crystal & functional & remark & result \\
\hline
TaSi2/Ge(100) metal-semiconductor junction & r2SCAN & - & interface energy 1.58 J/m² \\
BaTe(100)/hexagonal MoTe2(0001) heterojunction & r2SCAN+rVV10 with HSE06 band edges & - & valence offset (film less substrate) 0.165 eV; conduction offset (film less substrate) 1.00 eV \\
P63/mmc Cd(0001) on R-3m Bi2Te3(0001) & r2SCAN+rVV10 & this method failed a lab check: work of separation & work of separation 0.458 J/m² \\
MoSe2(0001) on a SrTiO3(100) substrate & r2SCAN+rVV10 & - & work of separation 0.502 J/m²; shortest distance across 2.99 Å; interface dipole -0.151 eV \\
Pt(111)/Te2SO7(110) interface & r2SCAN+rVV10 with HSE06 band edges & this method failed a lab check: a barrier's change between two metals on one substrate & electron barrier 2.71 eV; hole barrier 2.11 eV \\
Sr(10-11)/AlGaAs2(100) [zincblende (110)] interface & r2SCAN+rVV10 with HSE06 band edges & this method failed a lab check: a barrier's change between two metals on one substrate & electron barrier 1.03 eV; hole barrier 0.716 eV \\
P63/mmc Hf(0001) on I4/mmm BaO2(001) & r2SCAN+rVV10 with HSE06 band edges & this method failed a lab check: a barrier's change between two metals on one substrate & electron barrier 1.14 eV; hole barrier 2.71 eV \\
B13C2(0001) on a CaAl4O7(110) substrate & r2SCAN+rVV10 & - & shortest distance across 1.39 Å; interface dipole 2.26 eV \\
Ga2AsP(112) [zincblende (110)] on a cubic GaN(110) substrate & r2SCAN+rVV10 & - & work of separation 1.61 J/m²; shortest distance across 1.93 Å; interface dipole 0.187 eV \\
GdSb(100) on a PbS(100) substrate, fit 2 & r2SCAN+rVV10 & - & shortest distance across 2.86 Å; interface dipole 0.174 eV \\
Ti3Al(0001) on an AlF3(10-11) substrate & r2SCAN+rVV10 & this method failed a lab check: work of separation & work of separation 1.64 J/m² \\
I4/mcm CuAl2(101) on Fm-3m MgO(100) & r2SCAN+rVV10 & - & shortest distance across 1.91 Å; interface dipole 2.39 eV \\